Computed values

We ran SevenNet-0 (machine-learned potential) on CoAlNi intermetallic (P3m1) and found that its shear modulus (Hill average) is 57.70 GPa, its Young's modulus (Hill average) is 154.7 GPa, its elastic constant C11 is 265.7 GPa, its elastic constant C12 is 136.7 GPa, its elastic constant C13 is 97.61 GPa and its elastic constant C33 is 262.1 GPa. When ordered In0.5Al0.5N (P3m1) (-1.5% axial strain in the [0001] direction) is calculated with DFT (LDA), the hole mass (harmonic mean over directions) is 0.464 m_e. When a 2D form of lithium vanadium iodide (LiVI4) is calculated with AM05 (remark: not the ground state), the work function is 5.19 eV. When PbPtSeTe (P4/mmm) is calculated with r2SCAN+SOC, the volume is 24.7 Å³ per atom. We ran PW91 on PbTiO2S (P4mm) and found that its calculated band gap is 1.04 eV. When C5PbSi4 (I-4m2) is calculated with DFT (r2SCAN), the formation energy is 0.11 eV per atom. We ran DFT-PBEsol on gold scandium selenide (AuScSe2) (P3m1) (+2.4% biaxial strain in (11-20), no Poisson relaxation) and found that its lowest optical phonon at the zone centre (negative if imaginary) is 58.54 cm⁻¹. When a sheet of TaNb2S6 is calculated with DFT-PBE, the density of states within about 0.2 eV of the Fermi level is 0.505 states/eV per atom.